compound	symmetry	system	theory	remark	result
Y2CuGa	P4/mmm	-	PBEsol+SOC	doubtful: it includes the strain energy of another functional's geometry	formation energy per atom -0.42 eV atom⁻¹
K2Mg2AsSb	P4mm	-	HSE06	-	computed band gap Eg 1.77 eV
HgF	I4/mmm	-	rVV10	without LO-TO splitting	top zone-centre optical mode 315 cm-1
PtTeSe4	C2/m	-	rVV10	-	formation energy per atom -0.12 eV atom⁻¹
CsRbLi2HfSe4	P2	-	PBEsol	without LO-TO splitting	top zone-centre optical mode 400 cm-1
TiAgZnGa	P4mm	-	HISS	-	average volume per atom 15.7 Å^3/atom
YAgO2	C2/m	-	r²SCAN	-	average volume per atom 16.5 Å^3/atom
MgAl2Se4	Fd-3m	-	GW (G0W0@r2SCAN)	-	computed lowest direct band-gap energy E_dir 3.041 eV
OsPt4	I4/m	-	HSE06	-	frequency of the lowest Γ-point optical mode (negative values denote imaginary frequencies) 117.9 cm-1
MgAg2SnSe3Te	Cm	-	HSE06	-	average volume per atom 29.1 Å^3/atom
NbVMo2	Fm-3m	-	r2SCAN+SOC	-	average volume per atom 15.5 Å^3/atom
SrMo2SiGeC	P4mm	-	r2SCAN+SOC	-	density of states N(E) averaged over approximately EF ± 0.4 eV 0.428 states/eV per atom; energy relative to the composition-weighted average of SrMo2Si2C and SrMo2Ge2C in their P4/mmm forms -3.891 meV/atom
HfNiCuIn	F-43m	-1% biaxial strain in the (001) plane	HISS+SOC	-	average volume per atom 15.4 Å^3/atom
BaPdInGa	R3m	-	N12	-	density of states N(E) averaged over approximately EF ± 0.2 eV 0.739 states/eV per atom; mean Fermi velocity ⟨vF⟩ 4.199 10⁵ m/s
PtCu2Al	Pmm2	-	PET-OMat-S (machine-learned potential)	-	average volume per atom 13.4 Å^3/atom
Rb4Sr4AsPBi2	I4mm	-	HSEsol	-	average volume per atom 41.7 Å^3/atom